Simulation summary

We ran CCSD(T)//ωB97X-D3(BJ) on the loss of H⁻ from GeH2 on gas-phase electron attachment to leave neutral GeH (remark: not checked against measurements) and found that its 0 K thermochemical limit for the reaction is 2.20 eV.
We ran ωB97M-V//ωB97X-D3(BJ) on the gas-phase dissociative electron attachment e⁻ + Bi(SiH3)2 → Bi(SiH3)⁻ + SiH3 (remark: not checked against measurements) and found that its 0 K thermochemical limit for the reaction is 0.42 eV.
We ran B2GP-PLYP-D3(BJ)//ωB97X-D3(BJ) on the gas-phase dissociative ionization e⁻ + MoCpBr → MoBr + Cp⁺ + 2 e⁻ (remark: not checked against measurements) and found that its 0 K thermochemical limit for the reaction is 12.26 eV.
When the loss of O⁻ from CrO2(NH2)2 on gas-phase electron attachment to leave neutral CrO(NH2)2 is calculated with ωB97M-V//ωB97X-D3(BJ) (remark: not checked against measurements; unsure, as CCSD(T) disagrees; the double hybrid and the other functionals disagree; a structure keeps a stray imaginary mode), the 0 K thermochemical limit for the reaction is 2.79 eV.
When the reaction TiCl3(OH)(g) + e⁻ → TiCl3⁺(g) + OH(g) + 2e⁻ is calculated with CCSD(T)//ωB97X-D3(BJ) (remark: not checked against measurements; some of this molecule's thresholds have a large triples correction), the 0 K thermochemical limit for the reaction is 13.40 eV.
When Br atom elimination from BeBr2 upon gas-phase electron capture to leave the BeBr⁻ anion is calculated with ωB97M-V//ωB97X-D3(BJ) (remark: not checked against measurements), the 0 K thermochemical limit for the reaction is 3.52 eV.
When the gas-phase ion-pair formation e⁻ + ZnMe(SiMe3) → Zn(SiMe3)⁺ + CH3⁻ + e⁻ is calculated with PBE0-D3(BJ)//ωB97X-D3(BJ) (remark: not checked against measurements), the 0 K thermochemical limit for the reaction is 8.86 eV.
We ran B2GP-PLYP-D3(BJ)//ωB97X-D3(BJ) on the gas-phase ion-pair formation e⁻ + TiCl(NH2) → Ti(NH2)⁺ + Cl⁻ + e⁻ (remark: not checked against measurements) and found that its 0 K thermochemical limit for the reaction is 7.81 eV.